First-principles data

rhombohedral HfSi₅C₆ [R3] (-3% biaxial strain in the (0001) plane) was studied in DFT-HSE06, where its calculated Eg equals 2.32 eV.